## monoclinic gallia, hafnium–vacancy complex (HfGa–VGa), first Ga site 4-coordinate by O, mean 1.84 Å, second Ga site 4-coordinate by O, mean 1.84 Å, spin-only moments 2 μB (charge +2) and 1 μB (charge +1)
DFT (r2SCAN) results
remark: the spin is unsure; one charge is never the lowest (negative U); the pair isn't bound at some charges; one vibration describes it poorly; such values missed their lab check
accepting-mode phonon energy ħΩ for charge state +2, along the +2/+1 configuration coordinate: 17 meV
S (q = +1, from the q = +2 geometry): 70
accepting-mode phonon energy ħΩ for charge state +1, along the +2/+1 configuration coordinate: 29 meV

## GaAs (gallium(III) arsenide), beryllium–vacancy complex (BeGa–VGa), total spin moment of 3 μB in the -1 charge state and 2 μB in the -2 charge state, with a metastable structure in the -1 charge state
DD-r2SCAN results
remark: the spin is unsure; the pair isn't bound at some charges; such values missed their lab check
accepting-mode phonon energy ħΩ for charge state -1, along the -1/-2 configuration coordinate: 11 meV
E_rel (q = -2, from the q = -1 geometry): 0.22 eV
S (q = -2, from the q = -1 geometry): 15
accepting-mode phonon energy ħΩ for charge state -2, along the -1/-2 configuration coordinate: 14 meV
PL band width W(0 K) for electron capture by the -1 state: 0.15 eV

## wurtzite beryllia in P6_3mc, substitutional lithium impurity at the beryllium site (LiBe), N↑ − N↓ equivalent to 2 μB at q = +1 and 1 μB at q = 0
HISS results
remark: such values missed their lab check
accepting-mode phonon energy ħΩ for charge state +1, along the +1/0 configuration coordinate: 87 meV
E_rel (q = 0, from the q = +1 geometry): 1.58 eV
S (q = 0, from the q = +1 geometry): 15
accepting-mode phonon energy ħΩ for charge state 0, along the +1/0 configuration coordinate: 99 meV
PL band width W(0 K) for electron capture by the +1 state: 0.89 eV

## monoclinic zirconium oxide, oxygen self-interstitial (O_i), N↑ − N↓ equivalent to 1 μB at q = +1 and 0 μB at q = 0
DD-r2SCAN results
remark: one charge is never the lowest (negative U); one vibration describes it poorly; such values missed their lab check
accepting-mode phonon energy ħΩ for charge state +1, along the +1/0 configuration coordinate: 26 meV
S (q = 0, from the q = +1 geometry): 51
accepting-mode phonon energy ħΩ for charge state 0, along the +1/0 configuration coordinate: 33 meV
PL band width W(0 K) for electron capture by the +1 state: 0.43 eV

## wurtzite GaN in P63mc, Be on Ga's site next to Ca on Ga's site, net spin 0 μB at charge 0 and 1 μB at charge -1
DD-r2SCAN results
remark: one vibration describes it poorly; such values missed their lab check
accepting-mode phonon energy ħΩ for charge state 0, along the 0/-1 configuration coordinate: 53 meV
accepting-mode phonon energy ħΩ for charge state -1, along the 0/-1 configuration coordinate: 57 meV

## hexagonal lanthanum(III) oxide in P-3m1, oxygen self-interstitial (O_i), total spin moment of 0 μB in the +2 charge state and 1 μB in the +1 charge state, with a metastable structure in the +1 charge state
DD-r2SCAN results
remark: one charge is never the lowest (negative U); one vibration describes it poorly; such values missed their lab check
accepting-mode phonon energy ħΩ for charge state +2, along the +2/+1 configuration coordinate: 66 meV
accepting-mode phonon energy ħΩ for charge state +1, along the +2/+1 configuration coordinate: 21 meV

## C in Fd-3m, Ti on C's site, net spin 1 μB at charge +1 and 0 μB at charge 0
DFT (r2SCAN) results
remark: one charge would lose its carrier to a band; such values missed their lab check
accepting-mode phonon energy ħΩ for charge state +1, along the +1/0 configuration coordinate: 48 meV
E_rel (q = 0, from the q = +1 geometry): 0.18 eV
S (q = 0, from the q = +1 geometry): 3.0
accepting-mode phonon energy ħΩ for charge state 0, along the +1/0 configuration coordinate: 59 meV